{"compound": "adsorbate-free W (110) facet", "system": "surface W atom (bonded to 10 W, and to C of the adsorbate; 0.1 Å above the adsorbate-free surface's top heavy atom; one of 2 alike) beside the adsorbed product of the step CoCp(CO)2 → Co(C5H5)(CO)* + CO*, surface coverage 0.88 nm⁻²", "method": "r²SCAN ΔSCF on r²SCAN+rVV10 geometries", "remark": "its lab check passed, but had no case like this; the product may have lower forms", "W 4f7/2 binding energy (referenced to the Fermi level, calibrated to one measured line) [eV]": 31.19, "ΔEB(W 4f7/2) relative to the substrate line [eV]": -0.20, "initial-state term of ΔEB(W 4f7/2) relative to the substrate line [eV]": -0.16, "final-state component of the W 4f7/2 CLS (referenced to the substrate line) [eV]": -0.04}